Simulation summary

r2SCAN+rVV10 predicts that BaPbO₂ [Pbcm, no. 57] has a density of 7.41 g/cm³, an energy above competing phases of -38 meV/atom and a cohesive energy of 4.89 eV/atom.
r2SCAN+rVV10 gives KSiHS [C2/m] a density of 2.05 g/cm³ and a cohesive energy of 3.55 eV/atom.
DFT-r2SCAN predicts that La₂NiPd [Amm2, no. 38] has a density of 7.58 g/cm³, an energy above competing phases of 19 meV/atom, a cohesive energy of 4.69 eV/atom and a states at Fermi level of 0.74 per eV per atom.
DFT-r2SCAN gives RbH [Pm-3m] a density of 3.16 g/cm³, an energy above competing phases of 36 meV/atom and a cohesive energy of 1.76 eV/atom. Experimentally, RbH (Fm-3m) has a cohesive energy of 1.82 eV per atom. Experimentally, RbH (rock salt, Fm-3m) has a density of 2.6 g/cm³ (direct determination).
r2SCAN+rVV10 predicts that Tl₃SbO₃ [P2₁/c, no. 14] has a density of 8.08 g/cm³, an energy above competing phases of 38 meV/atom and a cohesive energy of 3.61 eV/atom.
r2SCAN+rVV10 predicts that NaCl-type tin selenide has a density of 6.12 g/cm³, an energy above competing phases of 41 meV/atom, a cohesive energy of 3.52 eV/atom and a states at Fermi level of 0.01 per eV per atom. When SnSe (Pnma) is measured, the density is 6.18 g/cm³ (theoretical (fully dense) density) and the cohesive energy is 619 kJ/mol (heats of formation).
DFT-r2SCAN predicts that Ba3CaNd8Pd4O20 [I4] has a density of 7.26 g/cm³ and an energy above competing phases of 34 meV/atom.
r2SCAN+rVV10 gives BaInAlTe₄ [P4/nbm, no. 125] a density of 5.25 g/cm³, an energy above competing phases of 12 meV/atom and a cohesive energy of 3.66 eV/atom.
DFT-r2SCAN gives lambda-lanthanum borate a density of 5.30 g/cm³ and a cohesive energy of 7.07 eV/atom. Experiment gives LaBO3 (high-temperature monoclinic, P21/m) a density of 5.12 g/cm³ (X-ray density).
DFT-PBE predicts that KZrRh₅As₂ [P4/mmm, no. 123] has a density of 7.76 g/cm³, a cohesive energy of 5.25 eV/atom and a states at Fermi level of 0.60 per eV per atom.
DFT-r2SCAN predicts that HfV₂ [I4₁/amd, no. 141] (NM calculation) has a density of 9.59 g/cm³, a cohesive energy of 5.17 eV/atom and a states at Fermi level of 2.236 per eV per atom. Experiment gives HfV2 (Laves C15, Fd-3m) a density of 9.3 g/cm³.
DFT-r2SCAN gives InGaTeO₆ [P312, no. 149] a density of 6.59 g/cm³, an energy above competing phases of 16 meV/atom and a cohesive energy of 4.34 eV/atom.
optB86b-vdW gives Tl₃GaS₃ [P-1, no. 2] (NM calculation) a density of 7.01 g/cm³.
DFT-r2SCAN predicts that K₂NiH₄ [I4/mmm, no. 139] has a density of 1.94 g/cm³, an energy above competing phases of 6 meV/atom and a cohesive energy of 2.50 eV/atom.
DFT-r2SCAN predicts that thorium nitride fluoride (ThNF) [R-3m, no. 166] has a density of 9.34 g/cm³, an energy above competing phases of -121 meV/atom and a cohesive energy of 7.00 eV/atom.
DFT-r2SCAN predicts that Lu2Pt [Pnma] has a density of 13.06 g/cm³, an energy above competing phases of -57 meV/atom, a cohesive energy of 5.83 eV/atom and a states at Fermi level of 0.79 per eV per atom.